{"compound": "MgTe9", "space_group": "C2", "system": "temperature: 300", "method": "r2SCAN+rVV10", "lattice thermal conductivity in its best direction at 300 K by the Boltzmann equation in r2SCAN [W/(m K)]": 0.74, "mean lattice thermal conductivity with one isotope of each element at 300 K by the Boltzmann equation in r2SCAN [W/(m K)]": 0.71, "share of the heat-carrying phonons' scattering that is by four-phonon collisions at 300 K by the Boltzmann equation in r2SCAN [%]": 9.4, "free path beyond which half of the heat is carried at 300 K by the Boltzmann equation in r2SCAN [nm]": 11.6, "lattice thermal conductivity along a at 300 K by the Boltzmann equation in r2SCAN [W/(m K)]": 0.70, "lattice thermal conductivity along b at 300 K by the Boltzmann equation in r2SCAN [W/(m K)]": 0.73}
{"compound": "YIrSeS2", "space_group": "Pnma", "method": "HSE06+D3", "energy of formation [eV/atom]": -1.5}
{"compound": "Nb6PtAl (321) surface", "space_group": "Pm-3", "method": "r2SCAN meta-GGA", "surface energy [J/m2]": 2.4}
{"compound": "Heusler Ru2TiSn", "system": "temperature: 300", "method": "DFT (PBEsol)", "share of the heat-carrying phonons' scattering that is by four-phonon collisions at 300 K by the Boltzmann equation in PBEsol [%]": 4.9, "free path beyond which half of the heat is carried at 300 K by the Boltzmann equation in PBEsol [nm]": 28.8}